rev-vdW-DF2 predicts that the transition state of N penetration into the stepped Rh(211) surface (the weakest-bound atom of a 5.6 N atoms/nm² adlayer (4 per cell), others kept on the surface, between its most stable site within 2.15 Å below the surface and that 2.15–4.3 Å deep) has a vertical position of N above the clean surface's outermost atoms of -3.30 Å, a distance between N and the closest Rh atom of 1.82 Å, a distance from N to its nearest N neighbor in the adlayer of 4.27 Å and a N Bader charge of -0.75 e.
rev-vdW-DF2 gives the TS for inward diffusion of N at Al-terminated RuAl(100) (θ_N = 5.6 nm⁻² (4 atoms/cell), least-bound adatom between its lowest on-surface minimum and its lowest subsurface minimum at depth ≤ 2.15 Å, rest of the adlayer still adsorbed) (remark: the saddle leads to a state with another adatom moved) a vertical position of N above the clean surface's outermost atoms of -0.14 Å, a distance between N and the closest Ru atom of 1.92 Å, a distance from N to its nearest N neighbor in the adlayer of 2.94 Å and a N Bader charge of -1.26 e.